First-principles data

## ordered SrAg2Ga0.5Al1.5 (#115)
r2SCAN results
C11: 99.1 GPa
C12: 26.9 GPa
C13: 56.3 GPa
C33: 80.3 GPa
C44: 27.4 GPa
C66: 20.0 GPa